Calculated properties

Compound, System, Functional, Remark, Effective coordination number (ECoN) of cation layer 1 from the positive polar face, Effective coordination number (ECoN) of cation layer 2 from the positive polar face, Effective coordination number (ECoN) of cation layer 3 from the positive polar face
"substrate-free HfO2 film with a thickness of 3 cation layers, cut parallel to the (111) plane of the polar Pca21 crystal", "polar axis c, with 4 × (O replaced by 2 F) on each face per 45 Å² cell", r²SCAN+rVV10, not checked against measurements; it may have no barrier to the lower form; only metastable, 6.4, 6.5, 6.5